Calculated properties

[LAK] monoclinic PdPtOCl2 (C2/c, No. 15) (remark: doubtful: it includes the strain energy of another functional's geometry): ΔH_mix relative to Pd2OCl2 (I41/amd) and Pt2OCl2 (I41/amd) = -3.559 meV atom⁻¹